## Al6MnSi2 (P-62m, #189)
DFT-r2SCAN results
volume: 15.4 Å³ per atom

## K2FeVS4 (Fddd)
r²SCAN+rVV10 results
volume: 24.4 Å³ per atom

## InHfCu2 (P6_3/mmc, #194)
DFT-r2SCAN results
volume: 16.4 Å³ per atom

## OsPb2TlO6 (P2_1/c, #14)
DFT-r2SCAN results
volume: 15.6 Å³ per atom

## Sr2Zn4Ge3Bi (P-4m2, #115)
DFT-r2SCAN results
volume: 22.1 Å³ per atom

## Ga3RuSc (Pm-3m, #221)
DFT-r2SCAN results
volume: 16.0 Å³ per atom

## Sr2C3 (Fdd2, #43)
DFT-r2SCAN results
volume: 18.9 Å³ per atom

## Au4CuSi (P-1, #2)
DFT-r2SCAN results
volume: 16.8 Å³ per atom